First-principles data

SiO₂(101)-supported Ag_6 (α-cristobalite phase, 2.4 –OSiMe3 and 2.4 –OH per nm² of surface), lowest-energy structure found, unreacted with the surface by r2SCAN+rVV10 (remark: this method missed its lab check; may include a change of the surface itself; an atom lies within the surface) => energy per atom relative to the bulk metal 1.35 eV, binding energy per atom against free atoms (positive if bound) 1.82 eV, energy to split into adsorbed clusters of 4 and 2 atoms 1.57 eV, energy to split into adsorbed clusters of 3 and 3 atoms 2.42 eV
Re4 cluster adsorbed on monolayer WS₂, lowest-energy structure found, unreacted with the surface by DFT (PBEsol) (remark: the same calculation in r2SCAN+rVV10 missed its lab check; rests on an intact structure that is metastable against reacting with the surface) => energy per atom relative to the bulk metal 3.70 eV, binding energy per atom against free atoms (positive if bound) 5.09 eV, energy to split into adsorbed clusters of 2 and 2 atoms 5.88 eV
a 3-atom Ru cluster on Si(100)-(2×1), with one Cl on each dimer atom, lowest form found, including any reaction with the surface by DFT (PBEsol) (remark: the same calculation in r2SCAN+rVV10 missed its lab check; may include a change of the surface itself; an atom lies within the surface; it reacts with the surface, and a lower structure may well be missing) => energy per atom relative to the bulk metal 0.79 eV
Pd 4-atom cluster supported on TiN(111) with a complete F layer occupying the next layer of N sites, lowest-energy structure found, unreacted with the surface by RPBE (remark: the same calculation in r2SCAN+rVV10 missed its lab check; rests on an intact structure that is metastable against reacting with the surface; this method wrongly makes the bulk metal magnetic; an idealized termination) => energy per atom relative to the bulk metal 1.66 eV
cluster of 6 Zn atoms on a single layer of 1T-SnS₂, lowest-energy structure found, unreacted with the surface by DFT (PBEsol) (remark: the same calculation in r2SCAN+rVV10 missed its lab check) => energy per atom relative to the bulk metal 0.60 eV, binding energy per atom against free atoms (positive if bound) 0.98 eV, energy to split into adsorbed clusters of 4 and 2 atoms 0.59 eV, energy to split into adsorbed clusters of 3 and 3 atoms 0.51 eV
2-atom palladium cluster supported on β-Si₃N₄(101̄0) bearing 4.5 NH₂ and 4.5 NH per square nanometre, lowest-energy structure found, unreacted with the surface by DFT (PBEsol) (remark: the same calculation in r2SCAN+rVV10 missed its lab check) => energy per atom relative to the bulk metal 2.20 eV, binding energy per atom against free atoms (positive if bound) 2.24 eV
3-atom zinc nucleus on the clean InP(110) surface, lowest-energy structure found, unreacted with the surface by r2SCAN+rVV10 (remark: this method missed its lab check; may include a change of the surface itself) => energy per atom relative to the bulk metal 0.51 eV, binding energy per atom against free atoms (positive if bound) 1.17 eV
a 2-atom Re cluster on monolayer MoTe2, lowest form found, unreacted with the surface by DFT (PBEsol) (remark: the same calculation in r2SCAN+rVV10 missed its lab check; rests on an intact structure that is metastable against reacting with the surface) => energy per atom relative to the bulk metal 5.16 eV, binding energy per atom against free atoms (positive if bound) 3.63 eV
2-atom nickel nucleus on the clean RuO₂(110) surface, lowest-energy structure found, unreacted with the surface by DFT (PBEsol) (remark: the same calculation in r2SCAN+rVV10 missed its lab check; rests on an intact structure that is metastable against reacting with the surface; the slab's magnetism may be an artefact) => energy per atom relative to the bulk metal 1.42 eV, binding energy per atom against free atoms (positive if bound) 4.04 eV
Nb_5 supported on non-terminated Ge(100) with a p(2×2) buckled-dimer structure, lowest-energy structure found, unreacted with the surface by rev-vdW-DF2 (remark: the same calculation in r2SCAN+rVV10 missed its lab check; an atom lies within the surface; rests on an intact structure that is metastable against reacting with the surface) => energy per atom relative to the bulk metal 0.95 eV, energy to split into adsorbed clusters of 3 and 2 atoms 0.84 eV